Calculated properties

When NbNS (space group Pmmn) is calculated with r2SCAN+rVV10, the density ρ is 4.45 g/cm^3 and the cohesive energy is 5.92 eV per atom.

We ran DFT (PBEsol) on D022 TiAl3 and found that its cell volume per atom is 15.6 A^3/atom.